| Crystal | Space group | System | Theory | Remark | Result |
|---|---|---|---|---|---|
| Chevrel-phase Mo₆LaSe₈ | - | P at the Se position (4-fold site), 1-in-16 replacement | r2SCAN | - | substitution energy 1.0 eV |
| NiCoMg₆O₈ | P4/mmm, tetragonal | neutral O vacancy defect (next to 6 Mg), supercell size: 32 atoms | r2SCAN | doubtful: the moment doesn't fit the electron count, so bands are partly filled on this k-mesh | net spin moment of the cell 8.243 μB; largest spin moment on one atom 2.472 μB |
| Ca6HfSe2S6 | Fm-3m | - | r2SCAN | - | bulk modulus 53 GPa |
| Na₃Ba₃As₂Bi | P6̄2m, hexagonal | (101̄0) surface, 7.1 Å thin film | PBEsol | - | electron affinity 2.1 eV |